{"formula": "tetragonal Zn12Mg", "sg": "I4/mmm, no. 139", "xc": "DFT-r2SCAN", "permittivity at 633 nm (ε1)": -32, "permittivity at 633 nm (ε2)": 31}
{"formula": "tetragonal CuIr3Y2Ge4", "sg": "P-4m2, no. 115", "xc": "DFT-r2SCAN", "permittivity at 633 nm (ε1)": -6.1, "permittivity at 633 nm (ε2)": 11}
{"formula": "monoclinic In2Ca3", "sg": "C2/c, no. 15", "xc": "DFT-r2SCAN", "permittivity at 633 nm (ε1)": -8.0, "permittivity at 633 nm (ε2)": 12}
{"formula": "orthorhombic IrY3C4", "sg": "Immm, no. 71", "xc": "DFT-r2SCAN", "permittivity at 633 nm (ε1)": 8.0, "permittivity at 633 nm (ε2)": 9.6}
{"formula": "orthorhombic RhCa4Sr", "sg": "Immm, no. 71", "xc": "DFT-r2SCAN", "permittivity at 633 nm (ε1)": -5.8, "permittivity at 633 nm (ε2)": 5.5}
{"formula": "trigonal AuCu7Pt4", "sg": "P-3m1, no. 164", "xc": "DFT-r2SCAN", "permittivity at 633 nm (ε1)": -14, "permittivity at 633 nm (ε2)": 15}
{"formula": "Mo4Ni2C", "sg": "Fd-3m", "xc": "DFT-r2SCAN", "permittivity at 633 nm (ε1)": -1.2, "permittivity at 633 nm (ε2)": 33}
{"formula": "orthorhombic Ni3CoSi2", "sg": "Ibam, no. 72", "xc": "DFT-r2SCAN", "permittivity at 633 nm (ε1)": 1.9, "permittivity at 633 nm (ε2)": 24}
{"formula": "orthorhombic TaScP", "sg": "Pnma, no. 62", "xc": "DFT-r2SCAN", "permittivity at 633 nm (ε1)": 4.0, "permittivity at 633 nm (ε2)": 23}
{"formula": "monoclinic Al3ScYSi2", "sg": "Cm, no. 8", "xc": "DFT-r2SCAN", "permittivity at 633 nm (ε1)": 3.9, "permittivity at 633 nm (ε2)": 28}
{"formula": "Y3Mg2Cu7", "sg": "R-3m", "xc": "DFT-r2SCAN", "permittivity at 633 nm (ε1)": -9.4, "permittivity at 633 nm (ε2)": 11}
{"formula": "orthorhombic In2BaSi2", "sg": "Cmcm, no. 63", "xc": "DFT-r2SCAN", "permittivity at 633 nm (ε1)": 17, "permittivity at 633 nm (ε2)": 22}